Calculated properties

r2SCAN with semicore states predicts that a Ga atom (bonded to 6 O at 1.95 to 2.05 Å) in amorphous indium gallium oxide with an atomic In:Ga ratio of 1:2 (quenched sample no. 4, free of defects) (remark: such values missed their lab check; a learned potential made the glass) has a ⁷¹Ga C_Q of 10.7 MHz.